Formula	Symmetry	Case	Theory	Remark	Result
CaCu5-type Co₅Y	-	-2.25% axial strain in the [0001] direction	GGA-PBEsol	-	mean strain normal to the load axis 0.869 %
Sr2HfPbO6	P4/mmm	-	r²SCAN	doubtful: it includes the strain energy of another functional's geometry	ΔHf -2.78 eV/atom